DFT results

Formula  Case  Functional  Result
product complex of the gas-phase ligand exchange NiCl2 + Al(N(CH3)2)3 → Ni(N(CH3)2)Cl + Al(N(CH3)2)2Cl  on the triplet surface  ωB97X-D3(BJ) (ωB97X-V for some structures)  S$_{rel}$ (298 K, 1 bar, separated reactants as zero) -167.3 J/(mol K)
product-side complex in the gas-phase protolytic ligand exchange Hf(CH$_3$O)$_3$F + HF → Hf(CH$_3$O)$_2$F$_2$ + CH$_3$OH  multiplicity = 1  ωB97X-D3(BJ)  S$_{rel}$ (298 K, 1 bar, separated reactants as zero) -138.0 J/(mol K); Hirshfeld charge of the first reactant fragment 0.11 e